- rhombohedral ordered CdS0.6Te0.4 (R3m): r2SCAN (remark: doubtful: the gap is so narrow that the bands may be inverted) mean electron effective mass 0.10 electron masses